HSE06@PBE gives the orthorhombic InGaAlAs<sub>3</sub>(010) surface (Imm2, No. 44) (8.3 Å film) an E<sub>vac</sub> − E<sub>VBM</sub> of 5.37 eV.